Ag2 Pd5 Te1 [I4mm, No. 107] was studied in SevenNet-0 (machine-learned potential), where its elastic constant C44 equals 34.47 GPa and its Poisson's ratio (Hill average) equals 0.416.